Computed values

Crystal; Space group; System; Method; Electron affinity [eV]; measured
cubic O₂Sn; Pa3̄; (001)-oriented surface, 5.2 Å film; DFT (PBE); 6.27; O2Sn (P42/mnm): electron affinity = 4.9 eV